First-principles data

GaP, Sb_Ga, charge +2 by PBEsol → distance from Sb to P (the 4 nearest P) 2.51 Å, stretching force constant between Sb and P (the 4 nearest P) 7.0 eV/Å²
zinc-blende BP (F-43m, #216), Sb_B, charge +1, 1 unpaired electron by HSE06 (remark: from a small supercell, whose images affect the defect strongly) → distance from Sb to P (the 3 nearest P) 2.35 Å, stretching force constant between Sb and P (the 3 nearest P) 14.3 eV/Å², distance from Sb to P (the 4th nearest P) 2.35 Å, stretching force constant between Sb and P (the 4th nearest P) 15.5 eV/Å²
zinc-blende AlP, Sb_Al, charge +2 by PBEsol → distance from Sb to P (the 4 nearest P) 2.51 Å, stretching force constant between Sb and P (the 4 nearest P) 7.0 eV/Å²
InP, Sb_In, charge +2 by HSE06 → distance from Sb to P (the 4 nearest P) 2.52 Å, stretching force constant between Sb and P (the 4 nearest P) 6.3 eV/Å²